First-principles data

r2SCAN run on hexagonal Ta3GaC2 (space group P63/mmc, no. 194) finished: slope of wavenumber versus pressure for the highest mode at the Brillouin zone centre = 3.62 cm⁻¹ per GPa, mode Grüneisen parameter of the highest-frequency zone-center phonon = 1.26, Raman pressure coefficient ∂ω/∂p (highest-frequency Raman line) = 3.63 cm⁻¹ per GPa, γ_min for Γ-point modes with ω > 50 cm⁻¹ = 1.11, bulk modulus K under hydrostatic loading = 243 GPa, maximum phonon frequency ω_max at the Gamma point (no NAC) = 695 cm-1